First-principles data

BaY2Ag3 intermetallic (P4/mmm, #123), (110) facet, 5.2 Å thick; LDA (remark: doubtful: it includes the strain energy of another functional's geometry); γ_surf 1.03 J m-2
Ti2ZnN MAX phase(10-10), 10.3 Å thick; HSE06; vacuum work function 3.98 eV